DFT results

Within r2SCAN, orthorhombic manganese rhodium arsenide Mn4Rh2As3 in Amm2 is found to have a compression modulus of 112 GPa.